Compound, Space group, System, Functional, Remark, Result
AlHf2Ni2Sb, I-42d, -, HSE, -, lattice constant a 5.980 Å; lattice constant c 11.97 Å; density 9.673 g/cm³; mean distance to the nearest neighbour 2.555 Å; mean distance from Al to its 4 nearest neighbours 2.583 Å
AuBa2P, Fm-3m, -, M06-HF, -, calculated smallest direct gap 5.047 eV
Pd3Au, I4/mmm, -2.25% biaxial strain in the (100) plane, SCAN+rVV10, -, volume 15 Å³ per atom
AlInSe3SrTe, Aem2, -, PET-MAD-S 1.6 (machine-learned potential), -, transverse speed of sound in a polycrystal 1.871 km/s; elastic Debye temperature 198.0 K
wolframite-type MgMoO4, -, -, rVV10, without LO-TO splitting, top optical phonon 859 cm⁻¹
HfW2Si6, C222, -, MS1, "doubtful: the average over energy may be far from the value at the Fermi level itself, and can even change the other way", density of states within about 0.2 eV of the Fermi level 0.232 states/eV per atom
LuCoIrGe2, I-4m2, +0.75% biaxial strain in the (001) plane, r²SCAN, -, volume 16 Å³ per atom
RuTa5, Cmmm, "+4.5% uniaxial strain along [100], other dimensions held", r²SCAN, -, lowest optical phonon at the zone centre (negative if imaginary) 98.58 cm⁻¹
ordered Hf0.25Zr0.75Cl2, R3m, -, HSE06+D3, -, calculated band gap 1.4 eV
NiPdZn5, P4/mmm, -, MACE-MPA-0 (machine-learned potential), doubtful: it relaxed to a cell whose proportions differ from the given one's by over 8%, lowest optical phonon at the zone centre (negative if imaginary) 75.89 cm⁻¹
Ge2SrTe3, P-3m1, on the lattice of SrSn2Te3, GGA-PBEsol, doubtful, mean electronic relative permittivity 18.47; long-wavelength refractive index (mean over directions) 4.298
SiZr3, I4/mmm, -, r²SCAN, -, "density of states within about 0.2 eV of the Fermi level 0.868 states/eV per atom; mean Fermi velocity 3.416 10⁵ m/s; Drude plasma energy (mean over directions) 4.194 eV; Drude plasma energy (in the basal plane) 4.505 eV; Drude plasma energy (along c) 3.491 eV; resistivity times mean free path, ρλ (mean over directions) 12.82 10⁻¹⁶ Ω m²"
Cs2YbCl4, I4/mmm, +0.75% biaxial strain in the (001) plane, GGA-PBEsol, doubtful; 4f levels left out, calculated smallest direct gap 5.177 eV
ordered KTa0.75Nb0.25O3, Im-3m, -, GGA-PBEsol, doubtful, hole mass (harmonic mean over directions) 1.454 m_e
RuSn2, I4/mcm, "+1.6% biaxial strain in the (100) plane, other dimensions held", PET-OMat-S (machine-learned potential), without LO-TO splitting, top optical phonon 197 cm⁻¹
O6SbScSr2, I4/m, -, TASK, -, calculated smallest direct gap 4.935 eV